DFT results

[r²SCAN+rVV10] In2BiP in I-42d: density = 6.29 g/cm³, energy above competing phases = 37 meV/atom, cohesive energy = 3.00 eV/atom, states at Fermi level = 0.00 per eV per atom
[r²SCAN+rVV10] Li3MgBeAl7Sb4Te8 in P1: density = 4.16 g/cm³, energy above competing phases = 25 meV/atom, cohesive energy = 3.42 eV/atom